- (100) surface of β-ZrF₄ with one ZrF₄ unit added, ligand transfer F* + SiCl4 → Cl* + SiFCl3, which hands Cl to the added Zr atom (originally bonded to 6 F), in-plane supercell area: 1.54 nm2: r2SCAN+rVV10 length of the Cl–Zr bond formed in the reaction, in the product geometry 2.35 angstrom